Computed values

At the r2SCAN+rVV10 level, amorphous SiO₂ bearing 4.1 Si-CH₃ per nm², with adsorbed Mo(C₆H₆)₂ (coverage 0.69 per nm², intact) (remark: not checked against measurements; one small patch, and a learned potential made the glass) shows an adsorbate binding energy Eb (more negative = stronger binding) of -0.57 eV.